Simulation summary

AsBi2La6Te3 (P-1), neutral lanthanum vacancy (next to 1 As, 2 Bi and 3 Te), 36-atom simulation cell, with respect to the elemental phases by DFT (r2SCAN) → formation enthalpy 2.8 eV